| compound | symmetry | case | method | calculated band gap [eV] |
|---|---|---|---|---|
| HfGeO4 | P4/nbm, #125 | (1 0 0) facet, slab thickness = 12.7 Å | DFT-HSE06 | 5.4 |
| BiAsS3 | Pnma, #62 | (0 0 1) facet, slab thickness = 13.0 Å | HISS | 1.8 |
| W2Cr | - | (101) film, about 12 Å thick ({310} on the underlying cubic axes), with Si for the outermost W | HISS | 0.0 |
| TlSe-type InGaTe2 | I4/mcm | (100) surface, 8.3 Å film | DFT-HSE06 | 0.8 |